First-principles data

[r2SCAN+rVV10] Pb₂CdO₂I₂ [C2/m]: cell volume per atom = 25.4 Å³ per atom
[vdW-DF-cx] Sr₂Mo₄SiGe₃C₂ [I4mm]: N(E) within ~0.4 eV of E_F = 0.493 states/eV per atom
[r2SCAN+D3(BJ)] GaBrCl2 [P1]: calculated smallest direct gap = 3.547 eV
[PBEsol] Ru₂PtAl₃ [Cmmm], pressure: 3 GPa (remark: without LO-TO splitting): highest phonon wavenumber at q = 0 (without LO–TO splitting) = 360 cm⁻¹
[PBEsol] LiF, under biaxial strain of -0.8% in the (110) plane: E(ε) − E(0) = 0.890 meV per atom, mean biaxial stress (tension positive) = -1.394 GPa
[TM] LaFeGa₅ [P4/mmm], same cell size and shape as ScFeGa₅: N(E) within ~0.2 eV of E_F = 0.440 states/eV per atom
[r²SCAN] Tl3FBr2 [Immm]: cell volume per atom = 31.2 Å³ per atom
[HISS] MgCd₂Zn₂O₅ [Imm2]: calculated smallest direct gap = 2.571 eV